Computed values

* amorphous form of Ga2O3, mean spectrum of 8 random O atoms, no defects, quench #5, broadening = 1 eV, energy calibrated to expt. ZnO peak: r2SCAN with half a core hole (remark: not checked against measurements; a learned potential made the glass) peak cross-section of the O K-edge absorption (the only peak) 0.98 Mb
* reaction Co(Me-amd)2(g) + 2 SiH3N(CH3)2(g) → CoSi2(s) + 2 CH3CHNCH3(g) + 2 CH3NCH2(g) + 2 HCN(g) + 5 H2(g), Me-amd: N,N'-dimethylacetamidinate: r2SCAN+rVV10//rev-vdW-DF2 (remark: this method missed its lab check, putting depositions too far uphill) electronic reaction energy 4.79 eV, reaction free energy with each gas at 1 bar (200 °C) -1.12 eV, reaction free energy with each gas at 1 bar (300 °C) -2.15 eV, reaction free energy with each gas at 1 bar (400 °C) -3.19 eV
* 4H-SiC (P63mc), Be on Si's site next to interstitial O, 4H polytype, charge 0, Cs symmetry: r2SCAN bond length Be-O (at the defect, 96-site cell, one k-point) 1.496 Å, net spin moment 0 μB
* initially bare Mo(110), then modified (added Br: 7.2 per nm²), recoil ejection of Br from the surface, kick along the outward normal to the Br atom, which has 3 Br-Mo bonds to the surface and is outermost, 0.84 nm² cell at 0 K: r2SCAN molecular dynamics (remark: this method missed its lab check on differences between elements' cohesive energies; the fragment may still share charge with the slab where its flight was stopped; from the kinematics of one elastic head-on hit from behind, so not a sputtering threshold) minimum He ion energy to give the threshold recoil 21.9 eV, minimum Ne ion energy to give the threshold recoil 6.18 eV, minimum Ar ion energy to give the threshold recoil 4.48 eV, minimum Kr ion energy to give the threshold recoil 3.98 eV, minimum Xe ion energy to give the threshold recoil 4.23 eV, minimum electron energy to give the threshold recoil 129 keV
* HZO (Pc), Sc_Hf-V_O complex, ordered alloy, lowest-energy configuration for each charge state: r2SCAN (remark: the supercell may bias an open shell's anisotropy; not checked against measurements) lowest principal value of the elastic dipole (positive if it expands the crystal) (charge 0) -3.4 eV, middle principal value of the elastic dipole (positive if it expands the crystal) (charge 0) 0.1 eV, highest principal value of the elastic dipole (positive if it expands the crystal) (charge 0) 2.1 eV
* amorphous In-Ga oxide (In:Ga = 1:2), Ga atom (bonded to 5 O; 2.41 Å from the defect) at an O vacancy holding two H (charge 0; as two H on metals; the missing O was bonded to 2 Ga; nearest metals Ga at 1.7 Å, Ga at 1.9 Å, Ga at 2.6 Å, In at 3.4 Å and In at 3.5 Å): r2SCAN (remark: not checked against measurements; a learned potential made the glass; includes a lasting rearrangement of the glass; with the core hole its sign may differ) initial-state Ga 1s binding-energy shift (relative to its element's mean in the defect-free film) -0.01 eV, initial-state Ga 1s binding-energy shift (relative to the same atom without the defect) 0.08 eV
* bare Cu(100), C atom (bonded to 2 H, C and S) of intact adsorbed EtSH, coverage 0.99 per nm²: RPBE ΔSCF on r2SCAN+rVV10 geometries (remark: its lab check passed, but had no case like this) core-level C 1s binding energy (from the Fermi level, calibrated to one measured line) 285.47 eV
* diamond cubic Si (Fd-3m), Se on Si's site next to Zn on Si's site, net spin 1 μB at charge +1 and 0 μB at charge 0: DD-r2SCAN + one-dimensional multiphonon theory with HSE06 coupling (remark: from an extrapolated curve; such values missed their lab check badly, and real capture can be far faster) direct multiphonon capture cross-section at 300 K (hole capture at charge 0) 1.9e-14 cm²
* InGaZnO4 quenched into the amorphous state at 3 K ps⁻¹, Zn atom (neighbours O at 1.96, 2.00, 2.06 and 2.22 Å; H at 1.74 Å; nearest metal In at 2.86 Å; 1.74 Å from the defect) at an O vacancy with one H 2.4 Å away (charge -1; as H on metal; the missing O was bonded to 2 Ga and 1 Zn; the metals nearest to the vacant site are Zn at 1.4 Å, Ga at 1.4 Å, Ga at 2.0 Å, Zn at 3.4 Å and Zn at 3.7 Å): HSE06 on r2SCAN geometries (remark: such values missed their lab check; a learned potential made the glass; it may ionize in a larger cell; metals trap two of the electrons, and in HSE06 such forms are almost never as stable as charge +1) quadrupole coupling C_Q of ⁶⁷Zn 32.8 MHz, field-gradient asymmetry η 0.15
* a 3-layer stack of α-In2Se3-type In2S3 (fourfold side down) in AbBcA BaAcB AbBcA stacking, sites lettered from the bottom, anions in capitals: optB86b-vdW (remark: not checked against measurements) lattice constant (fixed at the lone layer's) 3.882 Å
* the reaction HCl* → Cl* + H* on Si-terminated tetragonal WSi2(112) precovered with 7.2 N per nm², 1.24 nm² cell: RPBE//rev-vdW-DF2 (remark: the saddle has no imaginary mode on a rigid slab; the surface itself rearranges; any barrier to entering the layer is left out) energy of the transition state relative to the gas-phase reactant 0.25 eV
* gaseous Al(NEt2)3, name: tris(diethylamido)aluminium: binary-encounter-Bethe (BEB) theory on G0W0 levels//ωB97X-D3(BJ) (remark: this method missed its lab check) peak total electron-impact ionization cross section 47.1 Å²
* amorphous ternary oxide containing gallium and zinc in a mole ratio of 5 to 1, Ga atom (with a share of the trapped electrons; neighbours O at 1.86, 1.88 and 1.90 Å; nearest metal Ga at 2.43 Å; 1.55 Å from the defect) at an O vacancy holding one H (charge -1; as H on metal; the missing O was bonded to 3 Ga; nearest metals Ga at 1.5 Å, Ga at 1.5 Å, Ga at 1.8 Å, Ga at 3.3 Å and Ga at 3.5 Å): LAK ΔSCF on r2SCAN geometries (remark: not checked against measurements; a learned potential made the glass; metals trap two of the electrons; without the cell's charged background, about 0.2 eV higher per unit of positive charge) core-level Ga 2p binding-energy shift (relative to its element's mean in the defect-free film) -0.34 eV
* bare (100) surface of MgO, ordered monolayer of the phosphonic acid C12H27O3P (R-PO(OH)2 → RPO3H* + H*, R = dodecyl, H* on a surface anion), Γ = 3.79 molecules nm⁻², 1/cell: r2SCAN+rVV10 on rev-vdW-DF2 geometries (remark: this kind of calculation missed its lab check; such changes were mostly too negative) change in work function on coating (the step in the vacuum level, with no band bending) 1.09 eV
* wurtzite gallium(III) nitride, Ca_Ga-V_N complex, charge 0, atom: N with 3 Ga at 1.89 to 1.90 Å and 1 Ca at 2.22 Å, 2.2 Å from the defect: PBEsol ΔSCF on r2SCAN geometries (remark: such values missed their lab check) core-level N 1s binding-energy shift (relative to the perfect crystal) -0.87 eV
* Si-N bond-breaking step in wet etching of SiCN (modeled by the SiF3-N(CH3)2 cluster) by liquid water, pure water, 3 explicit water molecules added, via the associative pathway: ωB97M-V/C-PCM//B3LYP-D4 (remark: this method missed its lab check; the change with temperature is unreliable; ωB97M-V's Si-N barriers are far below those from measured etch rates) log10 of the Eyring rate per bond in s⁻¹ (80 °C, in pure water) 5.4, log10 of the Eyring rate per bond in s⁻¹ (160 °C, in pure water) 5.2